Calculated properties

According to G0W0@ωB97X-D3(BJ)//ωB97X-D3(BJ), gaseous GaCp3 (name: tris(cyclopentadienyl)gallium) has an E_B of occupied level 1 (numbered from the HOMO, degenerate levels grouped) of 8.2 eV. According to G0W0@ωB97X-D3(BJ)//ωB97X-D3(BJ), gaseous AlF(NH2) (name: amidofluoroaluminium) (remark: not checked against measurements) has an E_B of occupied level 1 (numbered from the HOMO, degenerate levels grouped) of 8.8 eV, an E_B of occupied level 2 (numbered from the HOMO, degenerate levels grouped) of 10.4 eV, an E_B of occupied level 3 (numbered from the HOMO, degenerate levels grouped) of 14.4 eV, an E_B of occupied level 4 (numbered from the HOMO, degenerate levels grouped) of 14.7 eV, an E_B of occupied level 5 (numbered from the HOMO, degenerate levels grouped) of 14.7 eV and an E_B of occupied level 6 (numbered from the HOMO, degenerate levels grouped) of 15.0 eV. According to G0W0@ωB97X-D3(BJ)//ωB97X-D3(BJ), gaseous SnH3(hmds) (name: (bis(trimethylsilyl)amido)trihydridotin) has an E_B of occupied level 1 (numbered from the HOMO, degenerate levels grouped) of 8.9 eV. According to G0W0@ωB97X-D3(BJ)//ωB97X-D3(BJ), gaseous ZnFBr (name: bromofluorozinc) has an E_B of occupied level 1 (numbered from the HOMO, degenerate levels grouped) of 11.4 eV. At the G0W0@ωB97X-D3(BJ)//ωB97X-D3(BJ) level, gaseous (SiMe2OMe)2O (name: 1,3-dimethoxytetramethyldisiloxane) shows an E_B of occupied level 1 (numbered from the HOMO, degenerate levels grouped) of 10.3 eV, an E_B of occupied level 2 (numbered from the HOMO, degenerate levels grouped) of 10.4 eV, an E_B of occupied level 3 (numbered from the HOMO, degenerate levels grouped) of 10.8 eV, an E_B of occupied level 4 (numbered from the HOMO, degenerate levels grouped) of 11.1 eV, an E_B of occupied level 5 (numbered from the HOMO, degenerate levels grouped) of 11.5 eV and an E_B of occupied level 6 (numbered from the HOMO, degenerate levels grouped) of 11.7 eV. At the G0W0@ωB97X-D3(BJ)//ωB97X-D3(BJ) level, gaseous AlMe2(tBu) (name: (tert-butyl)dimethylaluminium) shows an E_B of occupied level 1 (numbered from the HOMO, degenerate levels grouped) of 8.9 eV. According to G0W0@ωB97X-D3(BJ)//ωB97X-D3(BJ), gaseous Ir(hfac)(C2H4) (name: (ethylene)(hexafluoroacetylacetonato)iridium) (remark: not checked against measurements) has an E_B of occupied level 1 (numbered from the HOMO, degenerate levels grouped) of 7.8 eV, an E_B of occupied level 2 (numbered from the HOMO, degenerate levels grouped) of 8.2 eV, an E_B of occupied level 3 (numbered from the HOMO, degenerate levels grouped) of 8.7 eV, an E_B of occupied level 4 (numbered from the HOMO, degenerate levels grouped) of 9.2 eV, an E_B of occupied level 5 (numbered from the HOMO, degenerate levels grouped) of 10.4 eV and an E_B of occupied level 6 (numbered from the HOMO, degenerate levels grouped) of 11.0 eV. According to G0W0@ωB97X-D3(BJ)//ωB97X-D3(BJ), gaseous SbCl2(OSiMe3) (name: dichloro(trimethylsiloxo)antimony) has an E_B of occupied level 1 (numbered from the HOMO, degenerate levels grouped) of 10.5 eV.